Simulation summary

MgVO3 in Cmcm, orthorhombic, (010)-plane biaxial strain: -2%
functional: HSE
net magnetic moment: 0.20 μB/atom

BaCuCrAs2 in I-4m2, tetragonal, spin spiral with a rotation angle of 120°
functional: GGA-PBEsol
net magnetic moment: 0.00 μB/atom

GdSc2ZnN in P4/mmm, tetragonal, under an applied pressure of 5 GPa
functional: HSE
net magnetic moment: 1.47 μB/atom

WCo2Pt in I4/mmm, tetragonal, under an applied pressure of 5 GPa
functional: WC
net magnetic moment: 0.00 μB/atom

Co2NiPt2 in R3m, rhombohedral
functional: HSE
net magnetic moment: 1.27 μB/atom

Ru3Co3Ni in I4mm, tetragonal, (001)-plane biaxial strain: -4.5%
functional: HSEsol
remark: doubtful: the cells may be in different spin or electronic states, so their differences needn't come from the stated change
net magnetic moment: 1.19 μB/atom

Ni2AgCu5 in C2/m
functional: HSE
net magnetic moment: 0.19 μB/atom

TiAu2In in P4/mmm, tetragonal
functional: LDA (VWN)
net magnetic moment: 0.05 μB/atom

Zr4MnPdP2 in Pm, monoclinic
functional: SCAN
net magnetic moment: 0.30 μB/atom

HfTiVS6 in P312, trigonal
functional: vdW-DF-C09
net magnetic moment: 0.11 μB/atom

Cu2Nb2O7 in C2/m
functional: GGA-PBEsol
net magnetic moment: 0.18 μB/atom

MnAl in P4/mmm, tetragonal, -1.5% uniaxial deformation along [110]
functional: GGA-PBEsol
net magnetic moment: 1.13 μB/atom

ordered VWS3.5Te0.5 in P3m1, trigonal, with the lattice vectors of Nb2W2S7Te
functional: rev-vdW-DF2
net magnetic moment: 0.13 μB/atom

NiPd4In in Cmmm, orthorhombic, under an applied pressure of 6 GPa
functional: HSE
net magnetic moment: 0.17 μB/atom

YFeIn in C2/m, monoclinic
functional: GGA-PBEsol
net magnetic moment: 0.15 μB/atom

RbPrSe2 in R-3m, +2.4% biaxial strain in the (10-10) plane, other dimensions held
functional: HSE
net magnetic moment: 0.50 μB/atom

AlB2-type MnB2
functional: r²SCAN
remark: not the ground state
net magnetic moment: 0.98 μB/atom
expt.: saturation moment per atom = 0.0833 μB (AlB2 type, bulk magnetic measurements)

SrZrFe4Ge4 in C2/m, monoclinic
functional: GGA-PBEsol
net magnetic moment: 0.70 μB/atom

FeTeCl7 in P1
functional: r²SCAN
net magnetic moment: 0.56 μB/atom

YCrPt6 in P4/mmm
functional: N12
net magnetic moment: 0.30 μB/atom

Fe11Si5 in Pm-3m, cubic
functional: HISS
net magnetic moment: 1.85 μB/atom

Cu3Co4Ni5 in Pmm2, orthorhombic
functional: LAK
net magnetic moment: 0.93 μB/atom

MnNi6Ga in P4/mmm, -2.4% uniaxial strain along [001], other dimensions held
functional: rMS-RPBEl
net magnetic moment: 0.74 μB/atom

NbFe6Ge4Si2 in P6/mmm, hexagonal
functional: HSE12s
net magnetic moment: 0.00 μB/atom